neutral Ti atom interacting with a neutral Ag atom in vacuum, b = 0 trajectory on the lowest electronic state found, as a function of relative translational energy by scalar-relativistic ωB97M-V (remark: not checked against measurements) -> distance of closest approach (at 1000 eV) 0.599 Å, distance of closest approach (at 3000 eV) 0.4125 Å
neutral P atom interacting with a neutral Zr atom in vacuum, b = 0 trajectory on the lowest electronic state found, as a function of relative translational energy by scalar-relativistic PBE0 (remark: not checked against measurements) -> distance of closest approach (at 1000 eV) 0.525 Å, distance of closest approach (at 3000 eV) 0.3516 Å
neutral F atom interacting with a neutral S atom in vacuum, b = 0 trajectory on the lowest electronic state found, as a function of relative translational energy by scalar-relativistic ωB97M-V (remark: not checked against measurements) -> distance of closest approach (at 1000 eV) 0.3431 Å, distance of closest approach (at 3000 eV) 0.2103 Å
neutral Sr atom interacting with a neutral Nb atom in vacuum, b = 0 trajectory on the lowest electronic state found, as a function of relative translational energy by scalar-relativistic PBE0 (remark: not checked against measurements) -> distance of closest approach (at 1 eV) 2.167 Å, distance of closest approach (at 3 eV) 1.975 Å, distance of closest approach (at 10 eV) 1.705 Å, distance of closest approach (at 30 eV) 1.453 Å, distance of closest approach (at 100 eV) 1.165 Å, distance of closest approach (at 300 eV) 0.909 Å
neutral Xe atom interacting with a neutral Ta atom in vacuum, b = 0 trajectory on the lowest electronic state found, as a function of relative translational energy by scalar-relativistic LDA (remark: not checked against measurements; lacks spin-orbit coupling, which matters here) -> distance of closest approach (at 1 eV) 2.334 Å, distance of closest approach (at 3 eV) 2.132 Å, distance of closest approach (at 10 eV) 1.865 Å, distance of closest approach (at 30 eV) 1.591 Å, distance of closest approach (at 100 eV) 1.279 Å
an isolated pair of neutral Co and Cs atoms, lowest electronic state found, head-on collision, by centre-of-mass energy by scalar-relativistic ωB97M-V (remark: not checked against measurements) -> distance of closest approach (at 1000 eV) 0.629 Å, distance of closest approach (at 3000 eV) 0.4518 Å
neutral C atom interacting with a neutral Sr atom in vacuum, b = 0 trajectory on the lowest electronic state found, as a function of relative translational energy by scalar-relativistic r²SCAN (remark: not checked against measurements) -> distance of closest approach (at 1000 eV) 0.3929 Å, distance of closest approach (at 3000 eV) 0.2453 Å
neutral Rh atom interacting with a neutral Ag atom in vacuum, b = 0 trajectory on the lowest electronic state found, as a function of relative translational energy by scalar-relativistic Hartree-Fock (remark: not checked against measurements) -> distance of closest approach (at 1 eV) 2.209 Å, distance of closest approach (at 3 eV) 2.024 Å, distance of closest approach (at 10 eV) 1.763 Å, distance of closest approach (at 30 eV) 1.485 Å, distance of closest approach (at 100 eV) 1.183 Å, distance of closest approach (at 300 eV) 0.931 Å